Simulation summary

HSE03 gives a (10-10)-oriented hexagonal PtScMg surface (P-62m, hexagonal) (12.3-Å-thick slab) a computed band gap of 0.00 eV.
HSE12s predicts that a (100)-oriented monoclinic GaMgAs surface (C2, monoclinic) (7.4-Å-thick slab) has an electron affinity (EA) of 4.14 eV.
r2SCAN meta-GGA predicts that a (001)-oriented orthorhombic SnNb surface (Cmcm, orthorhombic) (11.1-Å-thick slab) has a WF of 3.68 eV.
BEEF-vdW predicts that Sr_La in tetragonal RhLaP (I41md, tetragonal) (1 out of 10) (remark: doubtful: it includes the strain energy of another functional's geometry) has a substitution energy E_sub of 1.09 eV.
rMS-RPBEl gives a (001)-oriented cubic SnTa surface (P213, cubic) (5.4-Å-thick slab) a DOS within ~0.2 eV of EF of 0.668 states/eV per atom.
DFT (PBEsol) predicts that P_Se (site 2 of 3) in hexagonal GaMnLa3Se7 (P63, hexagonal) (1 out of 28) (remark: not the ground state) has a net spin magnetisation per cell of 19 Bohr magnetons and a maximum spin magnetic moment on a single atom of 4.160 Bohr magnetons.
r2SCAN meta-GGA predicts that neutral V_Fe (12-fold site) in A15 iron (32-atom simulation cell, with respect to the elemental phases) has a formation enthalpy of 2.08 eV.
r2SCAN meta-GGA predicts that monoclinic Ag6P2Te7S (Pm, monoclinic) has a V/N of 29.2 Å^3/atom.
PET-OMat-S (machine-learned potential) gives Mn2Ga2Sn (P-3m1) an E_f of 0.01 eV atom⁻¹.
r2SCAN meta-GGA gives triclinic In3Sc3Sb2Te4 (P-1, triclinic) an E_f of -0.80 eV atom⁻¹.
PBEsol+DMFT gives tetragonal Fe3Al (triiron aluminide) (I4/mmm, tetragonal) a maximum dynamically screened moment of a d shell in the paramagnetic state of 2.201 Bohr magnetons and a max. d-shell μ_inst of 2.533 Bohr magnetons.
r2SCAN meta-GGA predicts that Se_Ga in hexagonal GaYO3 (P63cm, hexagonal) (1 out of 6) (remark: doubtful: differences from other cells or methods may come from unequal k-meshes, smearings or other settings) has a maximum spin magnetic moment on a single atom of 0.230 Bohr magnetons.
r2SCAN+SOC predicts that F_B in monoclinic WB (tungsten monoboride) (C2/c, monoclinic) (1 out of 14) (remark: doubtful: it includes the strain energy of another functional's geometry) has a substitution energy E_sub of 1.65 eV.
r2SCAN+rVV10 gives triclinic MoWNb2Se8 (P1, triclinic) an a-axis length of 3.389 Å, a b-axis lattice constant of 5.866 Å and a c-axis lattice parameter of 13.36 Å.
HSE06 hybrid DFT predicts that a (010)-oriented orthorhombic Ga5PAs3Sb surface (Imm2, orthorhombic) (8.1-Å-thick slab) has a computed direct gap Eg,dir of 1.426 eV.
r2SCAN+rVV10 gives Li_W in 2H-tungsten diselenide (P63/mmc, hexagonal) (1 out of 18) (remark: doubtful: the moment doesn't fit the electron count, so bands are partly filled on this k-mesh) a net spin magnetisation per cell of 1.993 Bohr magnetons and a maximum spin magnetic moment on a single atom of 0.167 Bohr magnetons.